Simulation summary

We ran rev-vdW-DF2 on Me-amd adsorbed on Ni/Si-terminated NiSi(111) (Me-amd: N,N'-dimethylacetamidinate) and found that its minimum bond length from adsorbed-species nitrogen to surface silicon is 1.84 angstrom, its d_max(C-N) within the adsorbate is 1.47 angstrom and its intramolecular C–C bond length of the adsorbed species is 1.51 angstrom.

We ran rev-vdW-DF2 on NH adsorbed on Si-terminated hexagonal MoSi2(10-11) and found that its minimum bond length from adsorbed-species nitrogen to surface silicon is 1.83 angstrom, its minimum bond length from adsorbed-species nitrogen to surface molybdenum is 2.25 angstrom and its adsorbate N–H bond length is 1.02 angstrom.